Computed values

At the HSE06 on r²SCAN geometries level, the recoil ejection of Hf from the surface of hydroxylated m-HfO₂(-111) slab, 2.3 OH nm⁻² terminal and 2.3 OH nm⁻² bridging (kick along the outward normal to the Hf atom, which has 6 Hf-O bonds to the surface and lies 2.28 Å below the highest atom, 1.31 nm² cell at 0 K) (remark: not checked against measurements) shows an energy required to fully detach neutral Hf without re-optimisation of any atomic positions of 24.70 eV.